DFT results

Crystal & Case & Functional & Remark & E(pre-reaction complex) − E(empty glass) − E(free molecule) [eV] \\
\hline
amorphous Al3O3N & reaction Al-N + H2O → Al-OH + H-N of one molecule with one Al-N bond, at one 1.87 Å bond picked for a low transition state, with the attacked Al bonded to 2 O and 2 N, and the leaving N to 4 Al at angles of 82°, 110° and 156° to the bond & r2SCAN+rVV10 & not checked against measurements; a learned potential made the glass; other bonds change too; the search is unsure in glasses with a metal & -0.19 \\
hydrogenated amorphous silicon-carbon alloy (a-SiC:H) with 42 at.% H (model composition Si$_{40}$C$_{44}$H$_{60}$) & reaction Si-CH3 + H2 → Si-H + CH4 of one molecule with one Si-CH3 bond, for cleavage of one typical Si–C bond of length 1.88 Å, Si center bound to 4 C, departing C bound to 3 H and 1 Si, angles at C of 109°, 112° and 113° to the bond & r2SCAN+rVV10 & not checked against measurements; the glass is a bond-switching model & 0.18 \\